## CdTe4Zn3 (11-20) surface [R3m, #160], d_slab = 10.9 Å
r²SCAN results
valence band maximum below the vacuum level: 5.45 eV

## B3 MgSe, Hf on the Mg site, 1 out of 27
DD-r2SCANH results
remark: doubtful
calculated widest DOS gap near the Fermi level EF: 3.422 eV
measured: undoped MgSe (zinc blende, F-43m): band gap = 4.05 eV (300 K)